Simulation summary

orthorhombic Ta<sub>2</sub>NbRh<sub>3</sub> intermetallic (Pmma, no. 51)
functional: r²SCAN
computed band gap: 0.00 eV

LiAlPo2 (I-42d)
functional: r²SCAN+rVV10
in-plane (ab) hole effective mass: 0.68 m_0
hole mass parallel to the c-axis: 0.38 m_0

tetragonal Zr<sub>4</sub>AlGe<sub>7</sub> (zirconium aluminum germanide) (I-4m2, no. 119)
functional: r²SCAN
reflectivity for light of wavelength 450 nm: 55 %
reflectivity for light of wavelength 550 nm: 56 %
reflectivity for light of wavelength 633 nm: 56 %
reflectivity for light of wavelength 650 nm: 57 %

Mn4Cu3DyO12 (#204)
functional: r²SCAN+U
closest Mn–O contact distance: 1.92 angstrom
closest Cu–O contact distance: 1.95 angstrom
closest Dy–O contact distance: 2.51 angstrom

monoclinic Ag<sub>2</sub>InAl intermetallic (C2/m, no. 12)
functional: r²SCAN
enthalpy of formation: 0.03 eV per atom

rhombohedral RaEuTe<sub>2</sub> (radium europium telluride) (R-3m, no. 166)
functional: r²SCAN+rVV10
μ_Eu: 6.91 Bohr magnetons
μ_Te: -0.04 Bohr magnetons

orthorhombic PdAu<sub>2</sub>Te<sub>4</sub> (palladium gold telluride) (Imma, no. 74)
functional: r²SCAN+rVV10
DOS at the Fermi level: 0.52 per eV per atom

tetragonal La<sub>2</sub>MgCoSn intermetallic (P4/mmm, no. 123)
functional: r²SCAN
imaginary part of the dielectric constant due to interband transitions at 3 eV: 15
imaginary part of the dielectric constant due to interband transitions at 5 eV: 6.6

trigonal Y<sub>3</sub>SbP<sub>2</sub> (P-3m1, no. 164)
functional: HSE
computed band gap: 0.00 eV

HfNbB4 (P6/mmm)
functional: r²SCAN
enthalpy of formation: -0.91 eV per atom

tetragonal Au<sub>2</sub>RhIn intermetallic (P4/mmm, no. 123)
functional: r²SCAN
real part ε<sub>1</sub> of the complex permittivity for 633 nm light: -0.09
imaginary part of the relative permittivity at 633 nm: 17

monoclinic AgGeO(AsO<sub>4</sub>) (C2/c, no. 15)
functional: r²SCAN + SOC
valence-band spin splitting Δ<sub>v</sub>: 0.00 meV
valence-band spin-splitting coefficient α: 0.00 eV Å
SOC-induced conduction-band spin splitting: 0.00 meV
k-linear conduction-band spin-splitting coefficient: 0.00 eV Å

orthorhombic Ti<sub>2</sub>TaCo<sub>3</sub> intermetallic (Imma, no. 74)
functional: r²SCAN
titanium 3d density of states at the Fermi energy per eV per titanium atom: 0.74
tantalum 5d density of states at the Fermi energy per eV per tantalum atom: 0.91
cobalt 3d density of states at the Fermi energy per eV per cobalt atom: 0.23

tetragonal CaInMo<sub>2</sub>O<sub>8</sub> (calcium indium molybdenum oxide) (I-4, no. 82)
functional: r²SCAN+U
spacing between the uppermost valence band and the next one of like spin: 2.01 eV

monoclinic SrMn<sub>2</sub>PN<sub>2</sub> (P2<sub>1</sub>, no. 4)
functional: r²SCAN
enthalpy of formation: -0.64 eV per atom

Cu3SbSe4 (I-42m)
functional: r²SCAN
copper 3d density of states at the Fermi energy per eV per copper atom: 0.20
antimony 5s density of states at the Fermi energy per eV per antimony atom: 0.13
antimony 5p density of states at the Fermi energy per eV per antimony atom: 0.026
selenium 4p density of states at the Fermi energy per eV per selenium atom: 0.27

monoclinic Na<sub>2</sub>Pa<sub>2</sub>ZrSe<sub>6</sub> (sodium protactinium zirconium selenide) (C2/m, no. 12)
functional: r²SCAN+rVV10
enthalpy of formation: -1.53 eV per atom

monoclinic Y<sub>4</sub>GaBi intermetallic (C2/c, no. 15)
functional: r²SCAN
electric field gradient (EFG) V<sub>zz</sub> at gallium nuclei: 7.69 ×10²¹ V/m²
η<sub>Q</sub>(Ga): 0.06
magnitude of e²qQ/h at the Ga site: 31.8 MHz
frequency of the uppermost Ga NQR line: 15.9 MHz
electric field gradient (EFG) V<sub>zz</sub> at bismuth nuclei: 21.3 ×10²¹ V/m²
η<sub>Q</sub>(Bi): 0.66

orthorhombic FeRu<sub>4</sub>Ir<sub>3</sub> intermetallic (Pmn2<sub>1</sub>, no. 31), 99Ru nuclear gamma resonance (NGR) spectrum
functional: r²SCAN
average Mössbauer isomer shift (IS) referenced to ruthenium metal: -0.07 mm/s

HfRh2 (Pnma)
functional: r²SCAN
volume-specific absorption cross-section σ<sub>abs</sub>/V of a small sphere in H₂O (400–700 nm): 12 μm²/μm³
volume-specific absorption cross-section σ<sub>abs</sub>/V of a small sphere in H₂O (700–1350 nm): 4.1 μm²/μm³

cubic MgHfCoIr intermetallic (F-43m, no. 216)
functional: r²SCAN
hafnium 5d density of states at the Fermi energy per eV per hafnium atom: 0.45
cobalt 3d density of states at the Fermi energy per eV per cobalt atom: 0.28
iridium 5d density of states at the Fermi energy per eV per iridium atom: 0.20

orthorhombic Sr<sub>4</sub>GaSn<sub>3</sub> intermetallic (Pmm2, no. 25)
functional: r²SCAN
unscreened Drude plasma frequency ħω_p: 2.09 eV
lowest principal unscreened plasma frequency: 0.61 eV
lowest-energy plasmon: 11.04 eV
solar absorptivity of the opaque material: 58 %
fraction of daylight transmitted by a 10-nm-thick film: 27 %
width of the hyperbolic frequency range: 0.43 eV

triclinic Mn<sub>3</sub>Fe<sub>5</sub>O<sub>12</sub> (manganese iron oxide) (P1, no. 1)
functional: r²SCAN+U shifted to the HSE06 gap
computed energy difference ΔE (absorption onset minus band gap): 0.02 eV
optical absorption edge at 10 μm⁻¹ (direct transitions only): 3.18 eV
direct optical absorption coefficient α at λ = 589 nm: 0.00 per μm
ideal solar cell efficiency for a 0.5 μm thick absorber with direct absorption only: 17.4 %

tetragonal Pd<sub>3</sub>Pt intermetallic (I4/mmm, no. 139)
functional: r²SCAN
average Bader charge of Pd: 0.07 e
average Bader charge of Pt: -0.21 e